Y4MgFe [C2/m] / r2SCAN / nearest-neighbour Fe–Fe distance: 2.30 Å / Y–Fe nearest-neighbor distance: 2.77 Å / Y–Mg nearest-neighbor distance: 3.40 Å
trigonal RbTlRhCl6 [P312] / r2SCAN+rVV10 / Rh–Cl nearest-neighbor distance: 2.34 Å / Tl–Cl nearest-neighbor distance: 2.87 Å / Rb–Cl nearest-neighbor distance: 3.22 Å
triclinic Na6AuF12 [P-1] / r2SCAN / Au–F nearest-neighbor distance: 1.91 Å / nearest-neighbour F–F distance: 2.01 Å / Na–F nearest-neighbor distance: 2.16 Å
C21H14O5 [P-1] / r2SCAN+rVV10 / C–H nearest-neighbor distance: 1.08 Å / C–O nearest-neighbor distance: 1.22 Å / nearest-neighbour C–C distance: 1.36 Å